Computed values

LAK on r2SCAN geometries predicts that an O atom (bonded to 3 Ga; 2.60 Å from the defect) at interstitial H (charge -1; as a hydroxyl; nearest metals Ga at 2.4 Å, Ga at 2.5 Å, Zn at 2.5 Å, Ga at 2.8 Å and In at 2.8 Å) in amorphous InGaZnO4 (cooled at 3 K/ps) (remark: such values missed their lab check; a learned potential made the glass; the structure isn't a minimum in HSE06; metals trap two of the electrons, and in HSE06 such forms are almost never as stable as charge +1; includes a lasting rearrangement of the glass) has an electric quadrupole coupling constant C_Q of the O-17 nucleus of 4.14 MHz.